First-principles data

STHs (O-O peroxide defect, q = +2) in a-In-Zn-O (In/Zn = 1/3) by HSE06 (relaxed in HSE06) (remark: a learned potential made the glass; not checked against measurements, and a related check on crystals missed) -> standard deviation over sites at the top of the valence band of the effective correlation energy U 0.21 eV